Simulation summary

| Crystal | Space group | System | Theory | Remark | Result | experimental value |
|---|---|---|---|---|---|---|
| Ca₂YAl₉ | R3̄m | neutral aluminum vacancy (V_Al) (site 3 of 3), 48-atom host supercell | DFT (PBEsol) | - | D(E) averaged from about 0.4 eV below to about 0.4 eV above E_F 0.436 states/eV per atom | - |
| In₃Se₄ | R3̄m | indium-site nickel (Ni_In) (3-fold site), 1 of 12 replaced | rVV10 | - | D(E) averaged from about 0.4 eV below to about 0.4 eV above E_F 0.223 states/eV per atom; spin polarisation near the Fermi level 5.21 %; maximum spin magnetic moment on a single atom 0.927 μ_B | - |
| In2O3 | C2/m | - | MACE-MPA-0 (machine-learned potential) | - | heat of formation -1.7 eV atom⁻¹ | In2O3 (Ia-3): formation enthalpy = -925.27 kJ/mol (298 K) |
| ScSbO₄ | P2₁/c | neutral antimony vacancy (V_Sb), 24-atom host supercell | revPBE0 | - | computed widest band gap in the vicinity of the Fermi level 3.115 eV; computed E_LUMO − E_HOMO 3.115 eV; net spin magnetisation per cell 5 μ_B; maximum spin magnetic moment on a single atom 1.096 μ_B | - |
| ScNi₈P₂ | C2/m | - | r2SCAN+rVV10 | - | cell volume per atom 11 Å³/atom | - |
| In2Al5AsSb6 | Imm2 | neutral O interstitial, 28-atom cell | DD-r2SCANH | - | computed widest band gap in the vicinity of the Fermi level 1.332 eV; computed E_LUMO − E_HOMO 1.332 eV | - |
| Sn3Ge2Se10 | P-1 | neutral Se vacancy (site 4 of 5), 30-atom cell, from the pure elements | optB88-vdW | doubtful: it includes the strain energy of another functional's geometry | formation energy 0.7 eV | - |
| KNaCuAs | P2₁/m | - | HSE06 hybrid DFT | - | computed widest band gap in the vicinity of the Fermi level 1.462 eV; computed E_LUMO − E_HOMO 1.462 eV | - |
| RaSr₃S₄ | Cmmm | neutral strontium vacancy (V_Sr) (site 1 of 2), 32-atom host supercell | r2SCAN meta-GGA | - | net spin magnetisation per cell 2 μ_B; maximum spin magnetic moment on a single atom 0.327 μ_B | - |
| HfSi₂ | C2/c | hafnium-site nickel (Ni_Hf), 1 of 10 replaced | DFT (PBEsol) | - | D(E) averaged from about 0.4 eV below to about 0.4 eV above E_F 0.244 states/eV per atom | - |
| Y₄Au₃Zn(110) surface | P4/mmm | 5.0-Å-thick slab | HSE06 hybrid DFT | - | D(E) averaged from about 0.2 eV below to about 0.2 eV above E_F 0.801 states/eV per atom | - |
| SrRuTeO₆ | P312 | - | DFT (PBEsol) | - | maximum spin magnetic moment on a single atom 1.232 μ_B | - |